Simulation summary

Calculations on a substitutional Br impurity at the O site in bixbyite In2O3 (Ia-3) (charge +2, spin 1/2, about C1 symmetry, nucleus: In with 4 O at 2.05 to 2.13 Å and 1 Br at 2.48 Å, 2.54 Å from the atom with the most spin) with r2SCAN on HSE06 geometries (remark: the isotropic part lacks core polarization) yield an isotropic part of the ¹¹⁵In hyperfine interaction of -9.50 MHz and an anisotropic ¹¹⁵In hyperfine interaction constant b (A∥ = a + 2b) of -1.72 MHz.